Calculated properties

compound & case & method & remark & log10 of the net rate per site in s⁻¹, ignoring competing reactions (150 °C) & log10 of the net rate per site in s⁻¹, ignoring competing reactions (250 °C) & log10 of the net rate per site in s⁻¹, ignoring competing reactions (350 °C) \\
\hline
amorphous SiO2 with 4.1 OH per nm² & reaction O-H* + MoCp2H2 → O-MoH(C5H5)2* + H2 (MoCp2H2 = bis(cyclopentadienyl)dihydridomolybdenum) at a full inhibitor layer of bis(dimethylamino)dimethylsilane (bound by SiMe2(NMe2)2 + H* → SiC4H12N* + C2H7N; 2.1 per nm²), less one molecule per cell,, 1.45 nm² cell, gas at 10 Pa & transition-state theory on rev-vdW-DF2//r2SCAN+rVV10 & not checked against measurements; a spectator ligand has slipped on or left its metal; includes a rearrangement of the surface; one patch of a glass that a learned potential made; the reference layer relaxed to a lower form; the slab has a lower form; with estimated vibrations & -24.0 & -19.5 & -16.4 \\